First-principles data

short-circuited TaN(111)/Zn0.67Mg0.33O(0001)/TaN(111) capacitor with a wurtzite film and Ta-terminated electrodes, 8 cation planes thick, ordered alloy with zigzag chains of the rarer cation, rock-salt TaN strained to fit the film, single domain, at the interface that the polarization points away from
functional: r²SCAN+rVV10
remark: not checked against measurements; an interface reacted
interlayer spacing between the last cation layer of the film and the first electrode layer: 2.44 angstrom
buckling of the interfacial electrode plane: 0.21 angstrom
area-normalized Bader charge of the adjacent half-electrode: 7.54 e/nm²
⟨q_Bader⟩ of the film's outermost O atoms: -1.36 e
signed distance from the film's outermost cation plane to its outermost oxygen atom (outward positive): 1.77 angstrom

shorted SrRuO3(001)/PbTiO3(001)/SrRuO3(001) MFM stack (tetragonal P4mm ferroelectric, SrO electrode termination), 17 cation planes thick, ending in TiO2, at -2% biaxial strain, cubic perovskite SrRuO3 strained to fit the film, abrupt single-domain model, at the interface that the polarization points toward
functional: r²SCAN+rVV10
remark: not checked against measurements
interlayer spacing between the last cation layer of the film and the first electrode layer: 1.95 angstrom
buckling of the interfacial electrode plane: 0.29 angstrom
area-normalized Bader charge of the adjacent half-electrode: -0.15 e/nm²
⟨q_Bader⟩ of the film's outermost O atoms: -1.28 e
signed distance from the film's outermost cation plane to its outermost oxygen atom (outward positive): -0.24 angstrom

ferroelectric t-PbTiO3(001) (P4mm) between (001)-oriented platinum plates with no voltage across them, 17 cation planes thick, ending in PbO, at -3% biaxial strain, fcc Pt strained to fit the film, abrupt single-domain model, at the interface that the polarization points away from
functional: r²SCAN+rVV10
remark: not checked against measurements
interlayer spacing between the last cation layer of the film and the first electrode layer: 2.68 angstrom
buckling of the interfacial electrode plane: 0.33 angstrom
area-normalized Bader charge of the adjacent half-electrode: 1.08 e/nm²
⟨q_Bader⟩ of the film's outermost O atoms: -1.01 e
signed distance from the film's outermost cation plane to its outermost oxygen atom (outward positive): 0.55 angstrom

shorted SrRuO3(001)/BaTiO3(001)/SrRuO3(001) MFM stack (tetragonal P4mm ferroelectric, SrO electrode termination), 17 cation planes thick, ending in TiO2, cubic perovskite SrRuO3 strained to fit the film, abrupt single-domain model, at the interface that the polarization points toward
functional: r²SCAN+rVV10
remark: not checked against measurements
interlayer spacing between the last cation layer of the film and the first electrode layer: 1.88 angstrom
buckling of the interfacial electrode plane: 0.08 angstrom
area-normalized Bader charge of the adjacent half-electrode: 0.93 e/nm²
⟨q_Bader⟩ of the film's outermost O atoms: -1.31 e
signed distance from the film's outermost cation plane to its outermost oxygen atom (outward positive): -0.05 angstrom

short-circuited Mo(110)/Hf0.5Zr0.5O2(001)/Mo(110) capacitor with a polar Pca2_1 film, 8 cation planes thick, ordered alloy, bcc Mo strained to fit the film, abrupt single-domain model, polarization counted from cubic fluorite, with W in place of all the outermost cations and 1 O added for each outermost cation at its top interface, polarized away from the top interface, at the interface that the polarization points away from
functional: r²SCAN+rVV10
remark: not checked against measurements; the film became distorted at an interface; the film reconstructed here
interlayer spacing between the last cation layer of the film and the first electrode layer: 2.65 angstrom
buckling of the interfacial electrode plane: 0.34 angstrom
area-normalized Bader charge of the adjacent half-electrode: 6.63 e/nm²
⟨q_Bader⟩ of the film's outermost O atoms: -1.07 e
signed distance from the film's outermost cation plane to its outermost oxygen atom (outward positive): 1.26 angstrom

Pca2_1 Hf0.5Zr0.5O2(111) ferroelectric capacitor with Cr(111) electrodes under short-circuit boundary conditions, 6 cation planes thick, ordered alloy, bcc Cr strained to fit the film, abrupt single-domain model, polarization counted from cubic fluorite, at the interface that the polarization points away from
functional: r²SCAN+rVV10
remark: not checked against measurements; the electrode is strained by up to 6.0%
interlayer spacing between the last cation layer of the film and the first electrode layer: 2.38 angstrom
buckling of the interfacial electrode plane: 0.20 angstrom
area-normalized Bader charge of the adjacent half-electrode: 2.85 e/nm²
⟨q_Bader⟩ of the film's outermost O atoms: -1.33 e
signed distance from the film's outermost cation plane to its outermost oxygen atom (outward positive): 1.26 angstrom

short-circuited TiB2(0001)/Pca2_1-Hf0.5Zr0.5O2(001)/TiB2(0001) heterostructure with each electrode terminated by its B plane, 8 cation planes thick, ordered alloy, AlB2-type TiB2 strained to fit the film, abrupt single-domain model, polarization counted from cubic fluorite, at the interface that the polarization points away from
functional: r²SCAN+rVV10
remark: not checked against measurements
interlayer spacing between the last cation layer of the film and the first electrode layer: 2.58 angstrom
buckling of the interfacial electrode plane: 0.29 angstrom
area-normalized Bader charge of the adjacent half-electrode: 4.42 e/nm²
⟨q_Bader⟩ of the film's outermost O atoms: -1.49 e
signed distance from the film's outermost cation plane to its outermost oxygen atom (outward positive): 1.40 angstrom

short-circuited W(110)/Hf0.5Zr0.5O2(001)/W(110) capacitor with a polar Pca2_1 film, 8 cation planes thick, ordered alloy, bcc W strained to fit the film, abrupt single-domain model, polarization counted from cubic fluorite, with Y in place of all the outermost cations and 1/2 O removed for each outermost cation at its top interface, polarized toward the top interface, at the interface that the polarization points toward
functional: r²SCAN+rVV10
remark: not checked against measurements; the film reconstructed here
interlayer spacing between the last cation layer of the film and the first electrode layer: 2.79 angstrom
buckling of the interfacial electrode plane: 0.39 angstrom
area-normalized Bader charge of the adjacent half-electrode: -1.43 e/nm²
⟨q_Bader⟩ of the film's outermost O atoms: -1.31 e
signed distance from the film's outermost cation plane to its outermost oxygen atom (outward positive): 1.37 angstrom